{"compound": "the gas-phase oxidative addition Pt(acac)2 + SiH4 → PtH(SiH3)(acac)2", "system": "acac: acetylacetonate", "method": "ωB97X-D3(BJ)", "Pt Hirshfeld charge (product) [e]": 0.47}
{"compound": "gas-phase oxidative addition of Si₂H₆ to Pt(CH₃)₂(CO) to form Pt(SiH₃)₂(CH₃)₂(CO)", "method": "ωB97X-D3(BJ)", "remark": "a species has a lower, rearranged form; the bond is only partly broken in the product", "Pt Hirshfeld charge (product) [e]": 0.30}
{"compound": "insertion channel of the gas-phase SiF₂ + PtCl₂(CO)₂ reaction leading to Pt(SiClF₂)Cl(CO)₂", "method": "ωB97X-D3(BJ)", "Pt Hirshfeld charge (product) [e]": 0.22, "Si Hirshfeld charge (product) [e]": 0.32}
{"compound": "gas-phase oxidative addition Pt(CH3)2(cod) + Si2H6 → Pt(SiH3)2(CH3)2(cod)", "system": "cod: 1,5-cyclooctadiene", "method": "ωB97X-D3(BJ)", "Pt Hirshfeld charge (product) [e]": 0.38}
{"compound": "the gas-phase oxidative addition PtCl2(CO) + SiH4 → PtH(SiH3)Cl2(CO)", "method": "ωB97X-D3(BJ)", "remark": "a species has a lower, rearranged form; the bond is only partly broken in the product", "Pt Hirshfeld charge (product) [e]": 0.34}
{"compound": "the gas-phase oxidative addition PtCl2(CO)2 + HCl → PtHCl3(CO)2", "method": "ωB97X-D3(BJ)", "Pt Hirshfeld charge (product) [e]": 0.45}
{"compound": "gas-phase oxidative addition of NH₃ to PtCl₂(CO) to form PtH(NH₂)Cl₂(CO)", "method": "ωB97X-D3(BJ)", "Pt Hirshfeld charge (product) [e]": 0.49}
{"compound": "gas-phase oxidative addition of SiH₂Cl₂ to Pt(CH₃)₂ to form PtH(SiHCl₂)(CH₃)₂", "method": "ωB97X-D3(BJ)", "remark": "a species has a lower, rearranged form; the bond is only partly broken in the product", "Pt Hirshfeld charge (product) [e]": 0.23}
{"compound": "insertion channel of the gas-phase SiH₂ + Pt(CH₃)₂(CO)₂ reaction leading to Pt(SiH₂CH₃)(CH₃)(CO)₂", "method": "ωB97X-D3(BJ)", "Pt Hirshfeld charge (product) [e]": 0.18, "Si Hirshfeld charge (product) [e]": 0.16}
{"compound": "gas-phase insertion Pt(CH3)2(cod) + SiCl2 → Pt(SiCl2CH3)(CH3)(cod)", "system": "cod: 1,5-cyclooctadiene", "method": "ωB97X-D3(BJ)", "Pt Hirshfeld charge (product) [e]": 0.25, "Si Hirshfeld charge (product) [e]": 0.21}